Calculated properties

SrInP [P4/nmm, #129], (100) slab, film thickness 10.7 Å / TASK (remark: doubtful) / electron work function: 3.22 eV
Ba₂SnBi₂ [P4/mbm, #127], (100) slab, film thickness 8.4 Å / r2SCAN meta-GGA / electron work function: 2.58 eV
MgNiO₃ [Pnma, #62], (100) slab, film thickness 10.2 Å / DFT (PBEsol) / electron work function: 6.21 eV
MgZrSn [P4/nmm], (001) surface, 7.8 Å film / r2SCAN+rVV10 / electron work function: 4.23 eV
MoCo₃ [Pmmn, #59], (100) slab, film thickness 8.0 Å / r2SCAN+rVV10 (remark: doubtful) / electron work function: 5.01 eV
Bi₃Sb₂Te₂ [C2/m, #12], (110) slab, film thickness 8.5 Å / BEEF-vdW / electron work function: 4.78 eV
CaSn₄Se₆, thin film exposing the (100) face, thickness ≈ 9 Å, indices referred to the ordered cell / rev-vdW-DF2 / electron work function: 4.92 eV
YbPtGe [Pnma, #62], (001) slab, film thickness 14.9 Å / r2SCAN meta-GGA / electron work function: 2.92 eV